Simulation summary

At the r²SCAN level, hexagonal Nb4AgSnC2(11-20) surface (space group P-6m2) (4.8 Å thick film) shows a mean distance to the nearest neighbour of 2.268 Å, a distance between the film's outermost nuclei of 4.015 Å and a shortest distance between two atoms of 2.037 Å.